Calculated properties

* (112̄0) wurtzite Si₀.₅Ge₀.₅ surface, H-passivated thin film, t = 5.9 Å: GGA-PBE electron affinity 2.9 eV
* CdTeMoO₆ [#113], 2D sheet, 1 monolayer: r²SCAN+D3(BJ) electron affinity 4.7 eV
* BO₂N [#25], 2D sheet, 1 monolayer: LDA (remark: doubtful) electron affinity 7.5 eV
* MgZnO2 [R-3m], (11-20) surface, 4.6 Å film: GGA-PBE electron affinity 4.1 eV
* (010) beta-NaFeO2-type magnesium silicon nitride surface, 13.0-Å-thick slab: GGA-PBE electron affinity 2.5 eV
* BaSeS [Cc], (010) surface, 9.8 Å film: GGA-PBE electron affinity 3.1 eV
* WSeTe [#186], 2D sheet, N = 3 layers: rev-vdW-DF2 (remark: doubtful) electron affinity 5.2 eV
* In3PAs2 [P3m1], (11-20) surface, 4.3 Å film: AM05 electron affinity 3.4 eV
* Ga2Al2GeO8 [C2/m], (001) surface, 15.2 Å film: LDA electron affinity 5.7 eV
* InGaSe2 [P3m1], sheet, 3 layers: PBE+D3(BJ) (remark: doubtful) electron affinity 4.5 eV
* (0001) corundum-type indium oxide surface, 9.7-Å-thick slab: GGA-PBEsol electron affinity 5.1 eV [measured: In2O3 (Ia-3): electron affinity 4.5 eV]
* (112̄0) CuPt-ordered GaP₀.₅As₀.₅ surface, 6.0-Å-thick slab: GGA-PBE electron affinity 4.8 eV
* InGaPAs [R3m], (11-20) surface, 8.3 Å film: GGA-PBE electron affinity 3.9 eV
* In2PAs [P3m1], (11-20) surface, 4.2 Å film: LDA electron affinity 3.8 eV
* W₃S₃TeSe₂ [#8], 2D sheet, 1 monolayer: r²SCAN+D3(BJ) (remark: doubtful) electron affinity 4.3 eV
* (112̄0) ferroelectric lithium niobate surface [#161], 7.8-Å-thick slab: GGA-PBE electron affinity 4.1 eV [measured: LiNbO3 (R3c): electron affinity 1.5 eV]
* In₂Al₂Se₃Te₃, 2D sheet: BLYP (remark: doubtful) electron affinity 4.7 eV
* (112̄0) Pb₃CdS₄ surface [#166], 10.2-Å-thick slab: HSE electron affinity 3.9 eV
* (112̄0) ordered Al₀.₅Ga₀.₅P surface [#156], 5.8-Å-thick slab: GGA-PBE electron affinity 4.6 eV
* SnSi5 [Imm2], (010) surface, 11.9 Å film, hydrogen-capped: LDA electron affinity 3.9 eV
* (100) YSc₄N₅ surface [#12], 14.1-Å-thick slab: GGA-PBE electron affinity 3.5 eV
* mercury telluride, (110)-oriented film, thickness: approx. 12 Å: HSE06@PBE electron affinity 4.2 eV
* GaAlN2, (11-20) film, about 8 Å thick, with In for the outermost Ga: GGA-PBEsol electron affinity 3.9 eV
* BaCu2S2 [I4/mmm], (100) surface, 5.8 Å film: GGA-PBEsol electron affinity 3.6 eV
* zinc selenide, (101̄0)-oriented film, thickness ~10 Å, O replacing the outermost Se atoms: HSE electron affinity 3.9 eV
* (100) PbSnSe₂ surface [#129], 8.7-Å-thick slab: LDA electron affinity 4.0 eV
* SrF2, (111) film, about 10 Å thick, with Cl for the outermost F: HSE electron affinity 2.7 eV
* (101̄1) hexagonal lanthanum oxide surface [#164], 11.8-Å-thick slab: GGA-PBEsol electron affinity 1.1 eV [measured: La2O3 (P-3m1): electron affinity 1.9 eV]
* (112̄0) ordered CaCl₁.₅Br₀.₅ surface [#187], 11.8-Å-thick slab: GGA-PBEsol electron affinity 2.1 eV
* (112̄0) lithium indium telluride surface [#156], 9.2-Å-thick slab: GGA-PBE electron affinity 4.4 eV
* LuScO₂Br₂ [#99], 2D sheet, N = 2 layers: PBE+D3(BJ) (remark: doubtful) electron affinity 4.5 eV
* (100) InGaAl₂N₄ surface [#82], 4.5-Å-thick slab: r²SCAN electron affinity 3.4 eV